{"compound": "free-standing (100) slab of monoclinic (P21/c) HfO2 with 7 cation layers", "system": "bare", "method": "r²SCAN+rVV10", "remark": "not checked against measurements; the k-mesh can miss a band edge", "IP (surface with the higher vacuum level) [eV]": 7.52, "IE (lower-E_vac face) [eV]": 7.29, "higher-vacuum-level-side electron affinity [eV]": 3.33, "χ (surface with lower E_vac) [eV]": 3.10, "calculated band gap E_g (counting any surface states) [eV]": 4.19}
{"compound": "Al", "space_group": "Fm-3m", "system": "free-standing 0.8 nm thick (100) film, 4 atomic layers, 300 K, current along [011]", "method": "RPBE on rescaled r²SCAN geometries", "remark": "not checked against measurements", "ballistic conductance per unit width for a Fermi level shift of -0.2 eV [G₀/nm]": 14.9, "ballistic conductance per unit width for a Fermi level shift of -0.1 eV [G₀/nm]": 15.4, "ballistic conductance per unit width for a Fermi level shift of +0.1 eV [G₀/nm]": 15.9, "ballistic conductance per unit width for a Fermi level shift of +0.2 eV [G₀/nm]": 16.1}